When Mn<sub>2</sub>Co<sub>3</sub>Si in P6<sub>3</sub>/mmc, hexagonal is calculated with r2SCAN, the net magnetic moment μ is 2.07 μ_B/atom.
When ullmannite-type IrSbSe is calculated with HSE06 with spin-orbit coupling where it matters, at 300 K, the density of states effective mass for electrons m<sub>de</sub> with the HSE06 hybrid functional is 4.01 m_e.
When Gd<sub>6</sub>IrO<sub>12</sub> in R-3, rhombohedral is calculated with r2SCAN (remark: without scattering by spins), the lattice thermal conductivity along the a axis at 300 K from the Boltzmann transport equation with r2SCAN is 4.11 W/(m K), the lattice thermal conductivity along the b axis at 300 K (BTE, r2SCAN) is 4.11 W/(m K), the c-axis phonon thermal conductivity κ<sub>ph</sub> at T = 300 K (Boltzmann transport equation, r²SCAN meta-GGA) is 5.30 W/(m K), the isotopically pure average lattice thermal conductivity at 300 K (r2SCAN, BTE) is 4.52 W/(m K) and the κ<sub>L</sub> along the highest-κ direction at 300 K (r2SCAN, BTE) is 5.30 W/(m K).
We ran HSE06 on Ba<sub>2</sub>ZnO<sub>3</sub> in C2/c, monoclinic and found that its ion-clamped dielectric constant is 3.78, its lowest zone-centre optical mode frequency is 53 cm-1, its frequency of the highest optical mode at the Γ point (LO–TO splitting included) is 617 cm-1 and its mean infrared-active phonon frequency is 141 cm-1.
We ran r2SCAN on RbTl<sub>3</sub>O<sub>5</sub>(100) in Pnma, orthorhombic and found that its γ<sub>surf</sub> is 0.65 J/m2.
When BaC<sub>4</sub>O<sub>4</sub> in I4/mcm, tetragonal is calculated with HSE06, the calculated smallest direct gap is 4.25 eV.
We ran DD-RSH-CAM with spin-orbit coupling on Ba<sub>3</sub>Hf<sub>2</sub>O<sub>7</sub> in I4/mmm, tetragonal and found that its calculated VBM–CBM gap is 6.41 eV.
When CdAl<sub>4</sub>As<sub>4</sub>S in R3m, rhombohedral is calculated with r2SCAN, from the elastic constants, the compressional wave speed in the polycrystal is 5.59 km s⁻¹, the v<sub>t</sub> (polycrystal) is 3.12 km s⁻¹ and the elastic Debye temperature is 359 K.
We ran the Bethe-Salpeter equation (on r2SCAN's bands) on CaAl<sub>2</sub>O<sub>4</sub> in P2<sub>1</sub>, monoclinic and found that its BSE binding energy of the lowest singlet exciton is 0.788 eV, its energy difference ΔE between the first non-dark singlet state and the lowest singlet state is 0.000 meV and its exciton singlet–triplet splitting is 120.9 meV.
When Ag2HgGeSe2S2 in C2 is calculated with r2SCAN+rVV10, the bulk modulus B<sub>0</sub> is 41 GPa.
We ran r2SCAN with the coupling to phonons on Ba<sub>5</sub>YO<sub>6</sub> in C2/m, monoclinic and found that its Sommerfeld coefficient γ (r2SCAN, SOC-corrected where applicable) is 6.41 mJ/(mol K²).
We ran r2SCAN on Ni<sub>2</sub>FeSbO<sub>6</sub> in R3, rhombohedral and found that its crystallographic density D<sub>x</sub> is 6.25 g/cc, its energy above the convex hull of competing phases is 31 meV per atom and its E<sub>coh</sub> is 4.80 eV atom⁻¹.
In experiments on Zn2TiO4 (Fd-3m), the refractive index is 2.17 (at 589 nm). We ran HSE06, of the electrons alone, at long wavelengths on Zn2TiO4 in P4322 and found that its Δn is 0.006 and its RI is 2.083.
When Ga<sub>4</sub>SbAs<sub>3</sub> in P-43m, cubic is calculated with r2SCAN's bands fitted to HSE06's (with spin-orbit coupling), the SOC-included HSE06 gap of the input bands is 0.68 eV.
When Sc7Ga2Te2 in C2/m is calculated with PBEsol, the E<sub>form</sub> is -0.74 eV atom⁻¹.
When Ba2PrAlSe5 in Cmc21 is calculated with HSE06 (remark: 4f levels left out), the calculated VBM–CBM gap is 2.33 eV.
We ran r2SCAN with independent particles and HSE06's gap, at long wavelengths on Cu2MgSiTe4 in I-42m and found that its Δn(ω→0) in the IPA is 0.128 and its index of refraction n(λ → ∞) at the independent-particle level is 2.93.
We ran r2SCAN on YZr<sub>2</sub>N<sub>3</sub> in P-3m1, trigonal (spin-orbit: if heavy) and found that its electrical resistivity due to phonon scattering at 300 K in the direction of highest conductivity (r²SCAN plus any spin-orbit coupling correction) is 18.15 μΩ·cm, its ρ<sub>max</sub>/ρ<sub>min</sub> over directions (r2SCAN, SOC-corrected where applicable) is 1.18, its electrical resistivity due to phonon scattering at 77 K in the Ziman approximation, using r2SCAN with any correction for spin-orbit interaction is 1.54 μΩ·cm, its r2SCAN phonon-limited temperature coefficient of resistivity α at 300 K with any correction for spin-orbit coupling is 0.440 % per K, its τ<sub>Drude</sub> (300 K, r2SCAN, SOC-corrected where applicable) is 6.7 fs and its plasma frequency (r2SCAN, with any SOC correction) is 6.17 eV.
When MgZn<sub>3</sub>Te<sub>4</sub> in I-42m, tetragonal (carriers: holes) is calculated with a thermal average over PBEsol's bands (fitted to HSE06's, with spin-orbit coupling), the m*<sub>h</sub>,cond (HSE06 bands) is 0.579 m_e.
We ran Boltzmann equation in r2SCAN on Cr<sub>2</sub>SiO<sub>5</sub> in I4<sub>1</sub>/amd, tetragonal (temperature: 300) and found that its average frequency-normalised phonon broadening at 300 K at the r2SCAN level is 0.8 % and its coherence fraction κ<sub>C</sub>/(κ<sub>P</sub> + κ<sub>C</sub>) at 300 K from r2SCAN BTE calculations is 2.13 %.
When Al<sub>4</sub>CON<sub>2</sub> in I-42m, tetragonal is calculated with HSE06, the calculated smallest direct gap is 3.60 eV.
We ran r2SCAN on Rb<sub>3</sub>Tl<sub>3</sub>Bi<sub>2</sub>(041) in Cmcm, orthorhombic and found that its γ<sub>surf</sub> is 0.20 J/m2.
When the (0001) surface of YCo3Ga2 in P6/mmm is calculated with r2SCAN, the γ<sub>surf</sub> is 1.79 J/m2.
When CuCrVS<sub>4</sub> in Imma, orthorhombic is calculated with r2SCAN, the ratio of the two largest principal plasma energies (smaller/larger) is 0.89, the flat-surface absorptance averaged over the solar spectrum is 66 %, the T<sub>vis</sub> (daylight, 10 nm thick film) is 49 %, the plasmonic figure of merit −ε′/ε″ at 633 nm is 0.00, the 633 nm reflectivity is 29 % and the polarised reflectance contrast ΔR at 633 nm is 1 points.
We ran r2SCAN on Cu<sub>2</sub>HgSiSeS<sub>3</sub> in Cm, monoclinic and found that its lattice thermal conductivity along the a axis at 300 K from the Boltzmann transport equation with r2SCAN is 1.60 W/(m K), its lattice thermal conductivity along the b axis at 300 K (BTE, r2SCAN) is 1.56 W/(m K), its c-axis phonon thermal conductivity κ<sub>ph</sub> at T = 300 K (Boltzmann transport equation, r²SCAN meta-GGA) is 1.10 W/(m K), its cutoff MFP giving half of the total lattice thermal conductivity at 300 K by the BTE with the r2SCAN meta-GGA is 49.2 nm, its isotopically pure average lattice thermal conductivity at 300 K (r2SCAN, BTE) is 1.34 W/(m K) and its four-phonon (4ph) share of scattering among the phonons responsible for heat transport at 300 K from the Peierls–Boltzmann equation in r2SCAN is 26.4 %.
We ran r2SCAN with the gap of HSE06, with independent particles on Pb<sub>4</sub>Hf<sub>3</sub>TiO<sub>12</sub> in Pm, monoclinic and found that its highest principal refractive index n<sub>max</sub> (633 nm) is 2.40.
We ran r2SCAN+rVV10 on kesterite Cu<sub>2</sub>ZnSiS<sub>4</sub> and found that its bulk modulus B<sub>0</sub> is 91 GPa.
When Sr3GeO5 in I4cm is calculated with HSE06, the calculated VBM–CBM gap is 4.45 eV.
We ran r2SCAN on Pd<sub>2</sub>Se<sub>3</sub>(001) in Pmmn, orthorhombic and found that its IP is 4.96 eV.
We ran Boltzmann equation in r2SCAN on CrP<sub>2</sub>O<sub>7</sub> in P2<sub>1</sub>, monoclinic (remark: without scattering by spins) and found that its ratio of maximum to minimum directional lattice thermal conductivity at 300 K from the Boltzmann transport equation with the r2SCAN functional is 1.88, its lattice contribution to the thermal conductivity along the least conducting axis at 300 K, calculated by solving the BTE with the r²SCAN functional is 3.22 W/(m K) and its mean phonon thermal conductivity at 300 K calculated with the r2SCAN functional is 4.2 W/(m K).
When the (001) surface of ErSi in Cmcm is calculated with r2SCAN+rVV10, the work function is 3.33 eV.
We ran PBEsol+DMFT at 600 K with a fixed double counting on Bi<sub>2</sub>CuFeO<sub>6</sub> in R3, rhombohedral (double counting: fixed, kelvin: 600) and found that its proportion of states on the magnetic ions at the poorer edge of the DMFT band gap, defined as 0 if the gap is absent or set by a broad band is 0.00 %.